First-principles data

amorphous SiO2 with 4.1×10¹⁴ OH/cm², reaction O-H* + MoCl5 → O-MoCl4* + HCl at a full inhibitor layer of trimethoxy(propyl)silane (bound by Si(nPr)(OMe)3 + H* → SiC5H13O2* + CH4O; 2.8 per nm²), less one molecule per cell,, 1.45 nm² cell / rev-vdW-DF2//r2SCAN+rVV10 (remark: not checked against measurements; one patch of a glass that a learned potential made; the slab has a lower form) / apparent activation energy relative to the separated reactants: 0.07 eV / energy barrier with respect to the adsorbed state: 1.06 eV / shift of the transition-state energy by the inhibitor, inhibited less uninhibited surface, each at its best site: 0.37 eV / energy of the adsorbed products relative to the separated reactants: -0.14 eV / reaction energy to the fully separated products, referenced to the separated reactants: 0.14 eV
amorphous Si3N4 film surface with NH2 and NH site densities of 4.3 and 4.3 nm⁻², respectively, reaction N-H* + Ru(tmm)(CO)3 → N-Ru(CO)3(tmm·H)* (Ru(tmm)(CO)3 = tricarbonyl(trimethylenemethane)ruthenium) at a full inhibitor layer of butanal (bound by butanal → C4H8O*; 0.9 per nm²), 1.16 nm² cell / HSE06-D3(BJ)//r2SCAN+rVV10 (remark: not checked against measurements; from a constrained structure, not a true saddle; its edge-sharing tetrahedra may be unusually reactive; one patch of a glass that a learned potential made; the slab has a lower form; the true top may be higher) / apparent activation energy relative to the separated reactants: 0.19 eV / energy barrier with respect to the adsorbed state: 1.01 eV / shift of the transition-state energy by the inhibitor, inhibited less uninhibited surface, each at its best site: -0.16 eV